First-principles data

Calculations on MgCu2SiS2TeSe in Cm with r²SCAN yield an energy of formation of -0.64 eV/atom.

With r²SCAN, we obtain for cubic NbTi₃N₄ in Pm3̄m a density of states within about 0.4 eV of the Fermi level of 0.438 states/eV per atom.

With HSE, we obtain for a (101̄0)-oriented hexagonal Zn₆Zr₂Sc surface in P6/mmm (6.4 Å thin film) (remark: doubtful: it includes the strain energy of another functional's geometry) a surface energy of 1.72 J/m2.

Calculations on the (110) surface of Zr2Ti2VN5 in I4mm (6.5 Å film) with r²SCAN yield a work function of 2.50 eV.

With LDA, we obtain for monoclinic CoSr₃C₃P₂N in Pm (remark: doubtful: it includes the strain energy of another functional's geometry) an energy of mixing from Sr3CoC3N3 and Sr3CoC3P3 in the P63/m structure of 12.44 meV/atom.

With r2SCAN+D3(BJ), we obtain for a (100)-oriented tetragonal BiMg₈ surface in I4/mmm (9.7 Å thin film) a surface energy of 0.89 J/m2.

With PET-OMat-S (machine-learned potential), we obtain for a neutral S monovacancy (VS) (site 4 of 10) in trigonal TaZrHf₃S₁₀ in P3m1 (45 atoms per supercell, pure elements as reference) (remark: doubtful: it includes the strain energy of another functional's geometry) a defect formation energy of 2.33 eV.

With r2SCAN+D3(BJ), we obtain for Al3InSe4 in Cm a volume of 25.9 Å³/atom.